DFT results

Task: estimate the ωB97M-V//ωB97X-D3(BJ) result for gaseous InMe(OtBu) (name: (tert-butoxo)(methyl)indium).
Answer: In 5s share of the orbital emptied by vertical ionization 32 %, In 5p share of the orbital emptied by vertical ionization 25 %, C 2p share of the orbital emptied by vertical ionization 19 %, O 2p share of the orbital emptied by vertical ionization 12 %, share of the orbital emptied by vertical ionization that lies outside the free atoms' occupied shells 7 % and root-mean-square radius of the orbital emptied by vertical ionization 2.1 Å

Q: What does ωB97M-V//ωB97X-D3(BJ) give for gaseous In(NH2)2 (name: diamidoindium)?
A: The In 5s share of the orbital emptied by vertical ionization is 36 %, the N 2p share of the orbital emptied by vertical ionization is 30 %, the In 5p share of the orbital emptied by vertical ionization is 23 %, the share of the orbital emptied by vertical ionization that lies outside the free atoms' occupied shells is 6 % and the root-mean-square radius of the orbital emptied by vertical ionization is 1.9 Å.

Q: What does ωB97M-V//ωB97X-D3(BJ) give for gaseous In(OSiH3) (name: (siloxo)indium)?
A: The In 5s share of the orbital emptied by vertical ionization is 61 %, the O 2p share of the orbital emptied by vertical ionization is 16 %, the In 5p share of the orbital emptied by vertical ionization is 12 % and the root-mean-square radius of the orbital emptied by vertical ionization is 1.9 Å.

Q: What does ωB97M-V//ωB97X-D3(BJ) give for gaseous InCl2(NMe3) (name: dichloro(trimethylamine)indium)?
A: The In 5s share of the orbital emptied by vertical ionization is 39 %, the Cl 3p share of the orbital emptied by vertical ionization is 24 %, the In 5p share of the orbital emptied by vertical ionization is 22 %, the N 2p share of the orbital emptied by vertical ionization is 4 %, the share of the orbital emptied by vertical ionization that lies outside the free atoms' occupied shells is 6 % and the root-mean-square radius of the orbital emptied by vertical ionization is 2.0 Å.